dried amorphous SiO2, with strained, exposed Si and 1.4 free OH per nm², reaction C6H6N* + H2 → aniline + H* at a full inhibitor layer of aniline (bound by aniline → C6H6N* + H*; 1.4 per nm²), 1.45 nm² cell, gas at 10 Pa by transition-state theory on rev-vdW-DF2//r2SCAN+rVV10 (remark: r2SCAN+rVV10 missed its lab check on layers' densities and losses; one patch of a glass that a learned potential made; the slab has a lower form) -> Arrhenius activation energy for desorption of the gaseous product at 250 °C 0.37 eV, base-10 logarithm of the product desorption rate constant in s⁻¹ at 250 °C 12.4
hydroxylated monoclinic HfO2(-111), with 2.3 terminal OH and 2.3 bridging OH per nm², reaction O-H* + MoCl5 → O-MoCl4* + HCl (with that O pulled off the surface), 1.31 nm² cell, gas at 10 Pa by transition-state theory on r2SCAN+rVV10 (remark: not checked against measurements; other bonds change too; with estimated vibrations) -> Arrhenius activation energy for desorption of the gaseous product at 250 °C 0.40 eV, log10 of the frequency factor for desorption of the gaseous product in s⁻¹ at 250 °C 15.2, base-10 logarithm of the product desorption rate constant in s⁻¹ at 250 °C 11.3